Si2SnTe3Y6 [C2/m, monoclinic]
functional: r2SCAN+rVV10
R at λ = 450 nm: 34 %
R at λ = 550 nm: 36 %
R at λ = 633 nm: 38 %
R at λ = 650 nm: 38 %

BaGa3Ni2 [Cmcm, orthorhombic]
functional: DFT-r2SCAN
R at λ = 450 nm: 49 %
R at λ = 550 nm: 48 %
R at λ = 633 nm: 50 %
R at λ = 650 nm: 50 %

YRhGa4 [Pmma]
functional: DFT-r2SCAN
R at λ = 450 nm: 60 %
R at λ = 550 nm: 59 %
R at λ = 633 nm: 60 %
R at λ = 650 nm: 60 %

BaAlBi2 [P4/nmm]
functional: r2SCAN+rVV10
R at λ = 450 nm: 40 %
R at λ = 550 nm: 38 %
R at λ = 633 nm: 35 %
R at λ = 650 nm: 35 %

HfP2Sc [I41/amd, tetragonal]
functional: DFT-r2SCAN
R at λ = 450 nm: 37 %
R at λ = 550 nm: 34 %
R at λ = 633 nm: 30 %
R at λ = 650 nm: 30 %

AuRh2Ti [P4/mmm, tetragonal]
functional: DFT-r2SCAN
R at λ = 450 nm: 68 %
R at λ = 550 nm: 66 %
R at λ = 633 nm: 65 %
R at λ = 650 nm: 65 %

Sc4Rh2PtIn [R-3m]
functional: DFT-r2SCAN
R at λ = 450 nm: 33 %
R at λ = 550 nm: 33 %
R at λ = 633 nm: 45 %
R at λ = 650 nm: 49 %

BaGa2Ni4Y2 [C2/m, monoclinic]
functional: DFT-r2SCAN
R at λ = 450 nm: 52 %
R at λ = 550 nm: 53 %
R at λ = 633 nm: 54 %
R at λ = 650 nm: 55 %

As2AuBi [C2/m, monoclinic]
functional: DFT-r2SCAN
R at λ = 450 nm: 54 %
R at λ = 550 nm: 56 %
R at λ = 633 nm: 54 %
R at λ = 650 nm: 55 %

Mg11NiY [C2/m, monoclinic]
functional: DFT-r2SCAN
R at λ = 450 nm: 75 %
R at λ = 550 nm: 72 %
R at λ = 633 nm: 70 %
R at λ = 650 nm: 70 %

CaLa6Te8 [Fm-3m, cubic]
functional: r2SCAN+rVV10
R at λ = 450 nm: 26 %
R at λ = 550 nm: 15 %
R at λ = 633 nm: 15 %
R at λ = 650 nm: 16 %

AlScTa [P4/nmm, tetragonal]
functional: DFT-r2SCAN
R at λ = 450 nm: 45 %
R at λ = 550 nm: 56 %
R at λ = 633 nm: 58 %
R at λ = 650 nm: 59 %

Sr3In2Sn [Cmmm]
functional: DFT-r2SCAN
R at λ = 450 nm: 58 %
R at λ = 550 nm: 51 %
R at λ = 633 nm: 66 %
R at λ = 650 nm: 67 %

La4Ag [I4/mmm]
functional: DFT-r2SCAN
R at λ = 450 nm: 65 %
R at λ = 550 nm: 60 %
R at λ = 633 nm: 60 %
R at λ = 650 nm: 61 %

Au8Ca3Pd [R3m, rhombohedral]
functional: DFT-r2SCAN
R at λ = 450 nm: 57 %
R at λ = 550 nm: 56 %
R at λ = 633 nm: 61 %
R at λ = 650 nm: 64 %

Au3Ca2Ga4Ge [P-4m2, tetragonal]
functional: DFT-r2SCAN
R at λ = 450 nm: 52 %
R at λ = 550 nm: 60 %
R at λ = 633 nm: 64 %
R at λ = 650 nm: 64 %